1. orthorhombic nickel germanide (Pnma), (001) plane strained biaxially by -1%: r2SCAN N(E) within ~0.2 eV of EF 0.320 states/eV per atom, energy difference ΔE with respect to the unstrained lattice 1.792 meV atom⁻¹, mean in-plane normal stress in the tension-positive convention -2.292 GPa
2. Mg₂AgAlS₄ (I4̄2m): r2SCAN cell volume per atom 21.9 A^3/atom